Computed values

tetragonal RbPu₂Br₅ (rubidium plutonium bromide) (I4/mcm) by r2SCAN+U -> mean atomic volume 32.5 Å³ per atom
LaYSc4 (Cmcm) by r2SCAN -> n(Sc 3d) per atom summed over filled states 1.7, mean energy of the filled scandium 3d states measured from the Fermi level -0.80 eV
tetragonal BaPt₂Cd₄ intermetallic (P4₂/mnm) by r2SCAN -> average Bader volume per Ba atom 25.8 Å3, average Bader volume per Pt atom 26.6 Å3, average Bader volume per Cd atom 19.9 Å3
monoclinic CrNb₂O₆ (chromium niobium oxide) (C2/m) by r2SCAN+U -> density ρ 4.94 g/cm³
monoclinic Ca₂PdInO₆ (calcium palladium indium oxide) (P2₁/c) by r2SCAN -> Pd atomic magnetic moment μ(Pd) 0.27 μ_B
orthorhombic TiMo₃ intermetallic (Immm) by r2SCAN -> average Bader volume per Ti atom 10.1 Å3, average Bader volume per Mo atom 17.5 Å3
orthorhombic V₆FePt intermetallic (Amm2) by r2SCAN -> mean Fe spin magnetic moment including the spin polarization it induces 2.28 μ_B
tetragonal MnGaGe (manganese gallium germanide) (I4/mmm) by HSE06 -> calculated band gap 0.00 eV
LiAuF4 (C2/c) by r2SCAN -> C46 3.5 GPa
cubic cadmium monoxide (Pm3̄n) by r2SCAN shifted to the HSE06 gap -> static index of refraction (electronic only) 2.03, electronic dielectric constant 4.10, optical constant n at 589 nm 2.12, direct absorption onset at α = 1 μm⁻¹ 1.56 eV, calculated E_onset − E_g 0.00 eV, direct absorption onset at α = 10 μm⁻¹ 2.11 eV; vs observed: CdO (Fm-3m): refractive index = 2.55 (at 589 nm), electronic permittivity = 5.9
tetragonal TaRuPt₂ intermetallic (I4/mmm) by r2SCAN -> Im ε_inter at ħω = 0.5 eV 48, Im ε_inter at ħω = 0.75 eV 37, Im ε_inter at ħω = 1 eV 32, Im ε_inter at ħω = 1.25 eV 32, Im ε_inter at ħω = 1.5 eV 37, Im ε_inter at ħω = 2 eV 32
orthorhombic Rb₂Au₃ intermetallic (Immm) by r2SCAN -> C11 68.6 GPa, C12 36.0 GPa, C13 17.0 GPa, C22 99.0 GPa, C23 17.6 GPa, C33 45.9 GPa